Simulation summary

r2SCAN meta-GGA run on Ti5Co [P4/mmm] finished: min. optical phonon freq. at Γ (imag. as negative) = 109.4 cm⁻¹
DFT (PBEsol) run on CoFeO3 [R3c] (remark: doubtful) finished: electron band mass = 3.49 m0
r2SCAN meta-GGA run on HfTeF2 [R3m] finished: min. optical phonon freq. at Γ (imag. as negative) = 125.0 cm⁻¹
HSE12s run on Au3Ag2In [P-6m2] (remark: without LO-TO splitting) finished: ω_max(Γ) = 154 cm⁻¹
r2SCAN+SOC run on La4Sc [I4/m] finished: V/N = 34 Å³ per atom
r2SCAN meta-GGA run on MoRu2Zn [Fm-3m], at 10 GPa (remark: without LO-TO splitting) finished: ω_max(Γ) = 251 cm⁻¹
r2SCAN meta-GGA run on In2GaAl3As6 [P31m] (remark: doubtful) finished: static k value = 12
SOGGA run on MgNi2Ga [P4/mmm] finished: D(E) averaged from about 0.2 eV below to about 0.2 eV above EF = 0.592 states/eV per atom, average vF = 4.397 10⁵ m/s, G_VRH = 49.44 GPa, aggregate Young's modulus Y (VRH) = 132.6 GPa, second-order elastic constant C11 = 226.5 GPa, second-order elastic constant C12 = 59.62 GPa
PET-MAD-S 1.6 (machine-learned potential) run on Hg2Zn3S5 [R3m] finished: B0 = 66 GPa
DFT-LDA run on ordered Ba0.25Sr0.75NiSi [I4mm], +0.75% biaxial strain in the (100) plane finished: D(E) averaged from about 0.4 eV below to about 0.4 eV above EF = 0.695 states/eV per atom
DFT (PBEsol) run on Ag6AsPS8 [Pm], -0.8% uniaxial strain along [100] finished: V/N = 21 Å³ per atom
DFT (PBEsol) run on aluminum arsenate [F-43m] (remark: without LO-TO splitting) finished: ω_max(Γ) = 1087 cm⁻¹
EAM (force field) run on gamma-TiCu [P4/nmm], +1.2% biaxial strain in the (100) plane finished: min. optical phonon freq. at Γ (imag. as negative) = 161.7 cm⁻¹
HSE06 hybrid DFT run on ZnScAsSe [R3m] finished: theoretical band gap Eg = 2.3 eV
r2SCAN meta-GGA run on BaAl2As2 [R-3m], on the lattice of BaGa2As2 finished: theoretical band gap Eg = 0.0 eV
mBEEF run on Ti3Mo3Ge2Si [P-62m], +1% uniaxial strain along [0001] finished: V/N = 15 Å³ per atom
DFT (PBEsol) run on CdSnS2 [P4/mmm] finished: theoretical band gap Eg = 0.0 eV
HSE06 hybrid DFT run on Al5P3O3 [Pmm2] finished: formation energy per atom = -1.6 eV atom⁻¹
r2SCAN meta-GGA run on Sc4Au3Cd [R-3m], at 3 GPa finished: min. optical phonon freq. at Γ (imag. as negative) = 27.08 cm⁻¹
TM run on ordered La2Se1.5S1.5 [Pmc2_1] finished: theoretical band gap Eg = 0.9 eV
DFT-LDA run on ordered In0.5Ga0.5Sb [Pmm2] finished: formation energy per atom = 0.0 eV atom⁻¹
evGW0@r2SCAN run on BaAg2GeSSe3 [P1], +2% uniaxial strain along [100] finished: theoretical min. direct gap = 1.671 eV
HSE06 hybrid DFT run on Y3Al4Ge2 [P-62m] (remark: doubtful: it includes the strain energy of another functional's geometry) finished: formation energy per atom = -0.7 eV atom⁻¹
r2SCAN meta-GGA run on Na2CaZnF6 [Fm-3m] finished: formation energy per atom = -3.1 eV atom⁻¹
r2SCAN meta-GGA run on CoPt3 [Pm-3m], +1.5% biaxial strain in the (001) plane finished: min. optical phonon freq. at Γ (imag. as negative) = 105.2 cm⁻¹
r2SCAN+D3(BJ) run on BaSr5Si2O10 [Fmm2] finished: ε∞ (isotropic average) = 3.319, directionally averaged long-wavelength refractive index = 1.822
mBEEF run on InLaPt2Al2 [P-3m1] finished: theoretical band gap Eg = 0.0 eV
DFT-LDA run on ordered Si2.5Ge1.5C [Cm] finished: V/N = 15 Å³ per atom
HSE06 hybrid DFT run on SrH2CaO2BrCl [Cm] finished: theoretical band gap Eg = 6.0 eV
HSE06 hybrid DFT run on ordered Cd0.25Zn0.75S0.75Te0.25 [Cm], +3% uniaxial strain along [100] finished: distance from Te to its farthest first-shell neighbor = 2.727 Å, strain averaged over the two transverse directions = -0.920 %
SevenNet-0 (machine-learned potential) run on defect chalcopyrite manganese thiogallate, -1.5% biaxial strain in the (001) plane finished: E_strained − E_unstrained = 1.417 meV/atom, average in-plane stress (σxx + σyy)/2 (tensile > 0) = -0.684 GPa
TM run on Lu2MoO6 [I-42m] (remark: doubtful) finished: directional harmonic mean hole mass ⟨1/mh*⟩⁻¹ = 2.005 m0